First-principles data

| Crystal | Symmetry | System | Functional | Remark | Surface energy [J/m²] |
|---|---|---|---|---|---|
| (010)-oriented Ca3Pd2Au surface | Cmmm | thickness t = 22.2 Å | HSE06 hybrid DFT | doubtful: it includes the strain energy of another functional's geometry | 0.71 |
| AgSn | I4/m | (110) surface, 15.0 Å film | PET-OMAD-S (machine-learned potential) | - | 0.49 |
| (001)-oriented LaGa3 surface | C2/m | thickness t = 6.9 Å | PET-OMAD-S (machine-learned potential) | - | 0.71 |
| (110)-oriented PdAuIn2 surface | Fm-3m | thickness t = 11.7 Å | r2SCAN meta-GGA | - | 0.55 |
| (100)-oriented Ti2NbZn surface | I4/mmm | thickness t = 5.9 Å | r2SCAN meta-GGA | - | 2.00 |
| (11-20)-oriented Hf4C2SbAs surface | P-6m2 | thickness t = 8.4 Å | PET-MAD-S 1.6 (machine-learned potential) | - | 2.23 |
| (100)-oriented Ga4AlSb5 surface | I-4m2 | thickness t = 4.3 Å | HSE06 hybrid DFT | - | 0.45 |
| trichromium dicarbide (Cr3C2) | R-3c | (0001) face, thickness t = 6.8 Å | HSE06 hybrid DFT | doubtful: it includes the strain energy of another functional's geometry | 2.73 |